First-principles data

Q: What does HISS give for the H_i–Vac_Si pair in alpha-quartz silicon(IV) oxide (total magnetic moment 1 μB for q = 0 and 0 μB for q = -1, metastable configuration at q = -1) (remark: one vibration describes it poorly; such values missed their lab check)?
A: The Huang–Rhys S of the final charge state 0 after a vertical transition at the geometry of charge state -1 is 60, the effective vibrational quantum ħΩ at charge 0 along the generalized coordinate Q between charge states 0 and -1 is 34 meV, the Huang–Rhys S of the final charge state -1 after a vertical transition at the geometry of charge state 0 is 46, the effective vibrational quantum ħΩ at charge -1 along the generalized coordinate Q between charge states 0 and -1 is 47 meV and the PL band width W(0 K) for hole capture by the -1 state is 0.63 eV.